{"compound": "LiMg2GaTe4", "space_group": "Pmn21", "method": "derived from HSE06, and from the study of doping limits (r²SCAN+rVV10, against HSE06's band edges)", "energy difference between the n-type and p-type doping limits [eV]": 0.91}